DFT results

crystalline MoAlC2 electrode on a-Al2O3, with 7 O/nm² at the interface by r²SCAN with HSE06 band edges (remark: a learned potential made the glass; doubtful) -> Schottky barrier height for holes 3.489 eV
film of Au(110) on YScO3(001) by r²SCAN+rVV10 -> shortest distance across the interface 2.17 Å, interface dipole potential 0.38 eV
PtSSe/PtTeSe van der Waals heterostructure by r²SCAN+rVV10 with HSE06 band edges (remark: this method failed a lab check: barrier for holes) -> valence band discontinuity ΔEv (positive if higher in PtTeSe) 0.433 eV
substitutional Se on the Ge site at the NiGe(010)/Ge(001) interface, 1.55×10¹⁴ per cm² by r2SCAN (remark: the reference site may not be converged; an idealized interface; this method failed its lab check) -> segregation energy relative to bulk germanium -1.50 eV, energy to transfer the dopant from the NiGe interior to the interface -0.62 eV, transfer energy from bulk Ge to bulk NiGe -0.88 eV